CCSD(T)//PBE0-D3(BJ) run on gas-phase reaction Ga(MeCp) → Ga + MeCp (remark: not checked against measurements) finished: bond dissociation enthalpy at 298 K = 346.1 kJ/mol
ωB97M(2)//PBE0-D3(BJ) run on gas-phase reaction Cu(tfac)2 → Cu(tfac) + tfac, tfac: trifluoroacetylacetonato (remark: not checked against measurements) finished: bond dissociation enthalpy at 298 K = 279.9 kJ/mol
ωB97M-V//PBE0-D3(BJ) run on gas-phase reaction Co(mmp)3 → Co(mmp)2 + mmp, mmp: 1-methoxy-2-methyl-2-propoxo (remark: not checked against measurements; a ground state's spin is unsure) finished: bond dissociation enthalpy at 298 K = 177.1 kJ/mol, Gibbs energy of reaction at 298 K and 1 bar = 113 kJ/mol, Gibbs energy of reaction at 500 K and 1 bar = 68 kJ/mol, Gibbs energy of reaction at 700 K and 1 bar = 22 kJ/mol
ωB97M(2)//PBE0-D3(BJ) run on gas-phase reaction PCl2(NHMe) → PCl2 + NHMe (remark: not checked against measurements) finished: bond dissociation enthalpy at 298 K = 331.9 kJ/mol
PBE0-D3(BJ) run on the gas-phase reaction Hf(NEtMe)(OMe)3 → Hf(NEtMe)(OMe)2 + OMe (remark: not checked against measurements) finished: bond dissociation enthalpy at 298 K = 463.1 kJ/mol, reaction entropy at 298 K and 1 bar = 164 J/(mol K)
ωB97M(2)//PBE0-D3(BJ) run on gas-phase reaction AlMe3(NHMe2) → AlMe3 + HNMe2 (remark: this method missed its lab check) finished: bond dissociation enthalpy at 298 K = 116.5 kJ/mol
ωB97M(2)//PBE0-D3(BJ) run on gas-phase reaction AlFCl2 → AlFCl + Cl (remark: not checked against measurements) finished: bond dissociation enthalpy at 298 K = 479.2 kJ/mol
r2SCAN-D4//PBE0-D3(BJ) run on gas-phase reaction NbBr2 → NbBr + Br (remark: not checked against measurements) finished: bond dissociation enthalpy at 298 K = 421.8 kJ/mol
ωB97M-V//PBE0-D3(BJ) run on gas-phase reaction GaBr3(SMe2) → GaBr3 + Me2S (remark: this method missed its lab check) finished: bond dissociation enthalpy at 298 K = 104.7 kJ/mol, Gibbs energy of reaction at 298 K and 1 bar = 58 kJ/mol, Gibbs energy of reaction at 500 K and 1 bar = 24 kJ/mol, Gibbs energy of reaction at 700 K and 1 bar = -10 kJ/mol
ωB97M-V//PBE0-D3(BJ) run on gas-phase reaction Be(NEt2)2 → Be(NEt2) + NEt2 (remark: not checked against measurements) finished: bond dissociation enthalpy at 298 K = 443.5 kJ/mol, Gibbs energy of reaction at 298 K and 1 bar = 390 kJ/mol, Gibbs energy of reaction at 500 K and 1 bar = 351 kJ/mol, Gibbs energy of reaction at 700 K and 1 bar = 312 kJ/mol
CCSD(T)//PBE0-D3(BJ) run on gas-phase reaction GaBr3 → GaBr2 + Br (remark: not checked against measurements) finished: bond dissociation enthalpy at 298 K = 344.1 kJ/mol
r2SCAN-D4//PBE0-D3(BJ) run on gas-phase reaction AlMe2Cl(NH3) → AlMe2Cl + NH3 (remark: this method missed its lab check) finished: bond dissociation enthalpy at 298 K = 115.9 kJ/mol
ωB97M(2)//PBE0-D3(BJ) run on gas-phase reaction Hf(NMe2)3(OtBu) → Hf(NMe2)2(OtBu) + NMe2 (remark: not checked against measurements) finished: bond dissociation enthalpy at 298 K = 394.8 kJ/mol
ωB97M-V//PBE0-D3(BJ) run on gas-phase reaction HfCl(NMe2)3 → Hf(NMe2)3 + Cl (remark: not checked against measurements) finished: bond dissociation enthalpy at 298 K = 551.8 kJ/mol, Gibbs energy of reaction at 298 K and 1 bar = 511 kJ/mol, Gibbs energy of reaction at 500 K and 1 bar = 482 kJ/mol, Gibbs energy of reaction at 700 K and 1 bar = 452 kJ/mol
r2SCAN-D4//PBE0-D3(BJ) run on gas-phase reaction Sb(NEt2)3 → Sb(NEt2)2 + NEt2 (remark: not checked against measurements) finished: bond dissociation enthalpy at 298 K = 200.1 kJ/mol
PBE0-D3(BJ) run on gas-phase reaction Ti(NMe2)3(OCH2CF3) → Ti(NMe2)3 + OCH2CF3 (remark: not checked against measurements) finished: bond dissociation enthalpy at 298 K = 435.6 kJ/mol, reaction entropy at 298 K and 1 bar = 190 J/(mol K)